HSE06-D3(BJ)//r2SCAN+rVV10 with a ωB97M-V cluster correction gives the etch step (*Si)SiF3 + HF(g) → *SiH + SiF4(g) (HF breaking the last Si-Si back bond; once the site has reacted with 2 F2) on Si(110), with one F on each top Si atom (1.25 nm² cell) (remark: not checked against measurements) an adsorption energy before reaction (negative if bound) of -0.18 eV.
rev-vdW-DF2//r2SCAN+rVV10 gives the reaction O-Hf(NEtMe)3* + NH3 → O-Hf(NH2)(NEtMe)2* + HNEtMe (co-reactant's ligand exchange; following O-H* + Hf(NEtMe)4 → O-Hf(NEtMe)3* + HNEtMe; the grafted Hf is bonded to one O and one OH of the surface) on α-cristobalite SiO$_2$(101) with 4.9 single Si-OH groups per nm² (surface supercell of 1.63 nm²) (remark: not checked against measurements) an adsorption energy before reaction (negative if bound) of -0.75 eV and a reaction energy (from the separated reactants to the separated products, at the best site found) of -0.08 eV.